Simulation summary

monoclinic Sc₂GeSiO₇ (Cm) by MACE-MPA-0+D3(BJ) (machine-learned potential) => formation enthalpy -3.08 eV per atom
trigonal ordered HgS₀.₂₅Se₀.₇₅ (P3m1) by r2SCAN => calculated band gap 0.00 eV
trigonal TaHf₂C₂Si (P3m1) by PET-OMat-S (machine-learned potential) => second-order elastic constant C44 145.4 GPa, νH 0.247, longitudinal acoustic velocity (polycrystalline average) 5.580 km/s, polycrystalline shear wave velocity 3.236 km/s, Debye temperature derived from elastic moduli 443.4 K
In4AlP3Sb2 (R3m) by PET-MAD-S 1.6 (machine-learned potential) => formation enthalpy -0.27 eV per atom
ordered Hf₀.₅Zr₀.₅TeSe, ultrathin sheet, biaxially strained in plane by -0.8% by WC (remark: doubtful) => electron work function 5.00 eV
cubic Ta₄AlTe₄Se₄ (F-43m) by PBE => formation enthalpy -0.60 eV per atom
ZnSc2GeO6 (I4/m) by PBEsol => D_calc 5.189 g/cm^3, mean nearest-neighbour distance 1.920 Å, unit cell dimension a 5.327 Å, lattice constant c 7.305 Å, mean bond length between the Sc site and its 4 nearest neighbours 2.194 Å
rhombohedral Si₅CGe₄ (R3m), (0001) in-plane biaxial strain of +2% by PBEsol => out-of-plane strain normal to (0001) -0.767 %
tetragonal Sr₂NbTiO₆ (I4/m) by SevenNet-0 (machine-learned potential) (remark: without LO-TO splitting) => maximum zone-center phonon frequency (no LO-TO splitting) 670 cm-1
β-SnF₂ (P2₁2₁2₁), +2% [100] uniaxial strain by LDA => calculated Eg^dir 3.666 eV
tetragonal MnCoPd₃Ni₃ (P-4m2), -3% biaxial (001) strain at constant perpendicular cell length by r2SCAN => calculated band gap 0.00 eV
orthorhombic Nb₃CrN₄ (Imm2), under 12 GPa pressure by PBEsol => unit cell dimension a 2.854 Å, b-axis lattice constant 11.05 Å, lattice constant c 4.914 Å, D_calc 8.286 g/cm^3, mean nearest-neighbour distance 2.113 Å, min. Nb–1NN distance 2.120 Å
tetragonal SnTiS₄ (P-4m2) by PET-OMat-S (machine-learned potential) => average volume per atom 21.1 A^3/atom
Ta2TiMoS8 (Pmm2) by r2SCAN+D3(BJ) => average volume per atom 19.0 A^3/atom
Pt4GeSi3 (Pm), -3.6% biaxial strain in the (100) plane by PW91+SOC => mean density of states in a window of roughly ±0.2 eV centred on EF 0.287 states/eV per atom
Sc2O2S (P63/mmc), +1.5% uniaxial strain along [1-100] by PBE => calculated band gap 2.01 eV
monoclinic ordered Hf₀.₅Ti₀.₅VO₄ (Pm), +2.4% biaxial (010) strain at constant perpendicular cell length by PBEsol => mean nearest-neighbour distance 1.846 Å, min. O–1NN distance 1.730 Å, longest O bond length in the first coordination shell 2.122 Å
Cd2SSe (P-4m2), -1.5% biaxial strain in the (110) plane by PBE => out-of-plane strain normal to (110) 2.073 %
SnSe, ultrathin sheet by LDA => mean in-plane stiffness (2D Young's modulus) 30.51 N/m
hexagonal MnFeP by LDA => formation enthalpy -0.62 eV per atom
trigonal ordered Cd₀.₂₅Zn₀.₇₅S₀.₅Se₀.₅ (P3m1), under 8 GPa pressure by r2SCAN+D4 => average ε∞ 5.997
tetragonal InLiO (P4/mmm), (001) in-plane biaxial strain of +1% by MACE-MPA-0 (machine-learned potential) => average volume per atom 13.8 A^3/atom
cubic PbCaFeNbO₆ (F-43m) by PBE => maximum local spin moment 3.966 Bohr magnetons, mean density of states in a window of roughly ±0.2 eV centred on EF 0.138 states/eV per atom, DOS spin polarization near EF 4.98 %
orthorhombic ordered GaAs₀.₇₅Sb₀.₂₅ (Pmm2) by PBEsol (remark: without LO-TO splitting) => maximum zone-center phonon frequency (no LO-TO splitting) 261 cm-1